First-principles data

compound, case, functional, remark, Cl 2p core-level binding energy shift relative to substitutional Cl on the C site in charge state +3 [eV], initial-state contribution to the Cl 2p core-level shift relative to substitutional Cl on the C site in charge state +3 [eV], final-state screening term in ΔE_B(Cl 2p) relative to Cl_C(q = +3) [eV]
4H-silicon carbide, "substitutional Al on the Si site neighboring substitutional Cl on the C site, 4H polytype, charge -2, on the C site with 4 Si at 1.88 to 1.90 Å and the Si site with 4 C at 1.88 to 1.89 Å, atom: Cl with 3 Si at 2.15 to 2.61 Å and 1 Al at 2.23 Å, part of the defect", r2SCAN ΔSCF, "such values missed their lab check, which had only other elements", -3.00, -3.22, 0.22